Simulation summary

Compound; System; Method; Remark; Δφ (3×10¹³ electrons/cm²) [mV]
stack of two MoSSe monolayers with opposing dipoles (Se-Mo-S/S-Mo-Se) in the AbA BcB arrangement; bottom-up stacking notation, uppercase anions, clamped-ion calculation with symmetric dual-gate doping and 300 K carriers, vacuum potentials extrapolated to the plane halfway between the outermost atoms and taken as top minus bottom; r2SCAN+rVV10; this method missed its lab check; -17.7
2L HfS2 with antiparallel AbC-AcB stacking order; bottom-up stacking notation, uppercase anions, clamped-ion calculation with symmetric dual-gate doping and 300 K carriers, vacuum potentials extrapolated to the plane halfway between the outermost atoms and taken as top minus bottom; rev-vdW-DF2 with spin-orbit coupling; the same calculation in r2SCAN+rVV10 missed its lab check; 10.1